Calculated properties

tetradymite Bi₂Te₂S, +2.25% shear strain between [1-100] and [0001] / r²SCAN+rVV10 / strain energy Es 0.732 meV per atom / shear stress 0.310 GPa
KInS [P2₁/m], +3% biaxial strain in the (001) plane / PET-OMat-S (machine-learned potential) / strain energy Es 3.627 meV per atom / avg. in-plane stress (+ = tension) 0.590 GPa